Simulation summary

Within DFT-PBEsol, tetragonal Mn$_{2}$Mo$_{3}$Pt$_{2}$Ni$_{3}$ in P4/mmm ((110) biaxial strain, ε = -2%) (remark: doubtful: a reported test of magnetic order or of stability may not show what is said of it) is found to have a largest local magnetic moment (spin contribution) of 3.238 μ_B.
triclinic C$_{6}$H$_{16}$CoN$_{10}$O$_{8}$ in P$\bar{1}$ ((001) biaxial strain, ε = +1.2%) was studied in r2SCAN+D3(BJ), where its largest local magnetic moment (spin contribution) equals 2.678 μ_B.
Within DFT-HSE06, tetragonal ZnCoS$_{2}$ in P$\bar{4}$m2 (at the lattice parameters of ZnCoSe$_{2}$) is found to have a largest local magnetic moment (spin contribution) of 2.535 μ_B.
Within PBEsol+D3(BJ), eriochalcite (H$_{4}$CuO$_{2}$Cl$_{2}$) is found to have a largest local magnetic moment (spin contribution) of 0.598 μ_B.
tetragonal PdFeCl$_{4}$ in I$\bar{4}$ (up-up-down-down spin configuration) was studied in DFT-PBEsol, where its largest local magnetic moment (spin contribution) equals 3.411 μ_B and its energy relative to the FM-initialized state equals 37.49 meV per Fe atom.
V2SSe3 in Pmm2 (on the lattice of Mo2SSe3) was studied in r2SCAN+D3(BJ), where its largest local magnetic moment (spin contribution) equals 1.127 μ_B.
Within DFT-r2SCAN, trigonal InMnVF$_{6}$ in P312 (-3.6% strain applied along the [11$\bar{2}$0] axis) is found to have a largest local magnetic moment (spin contribution) of 4.606 μ_B and a tension-positive uniaxial stress of -1.038 GPa.
monoclinic CoFCl in P2$_{1}$/m (udud magnetic order) was studied in DFT (LDA), where its largest local magnetic moment (spin contribution) equals 2.161 μ_B and its energy relative to the state initialized with parallel spins equals 287.1 meV per Co atom.
SnMn4Se2Te3 in I-4m2 was studied in DFT-HSE06, where its largest local magnetic moment (spin contribution) equals 4.551 μ_B.
tetragonal Ag$_{2}$MnSiSe$_{4}$ in I$\bar{4}$ was studied in mBEEF, where its largest local magnetic moment (spin contribution) equals 4.406 μ_B.
trigonal MnRe$_{2}$O$_{8}$ in P$\bar{3}$m1 ((0001) biaxial strain, ε = +1.5%) was studied in LDA+U (remark: not the ground state), where its largest local magnetic moment (spin contribution) equals 4.560 μ_B.
Within DFT-r2SCAN, cubic CuIn$_{4}$GaO$_{8}$ in F$\bar{4}$3m is found to have a largest local magnetic moment (spin contribution) of 0.253 μ_B.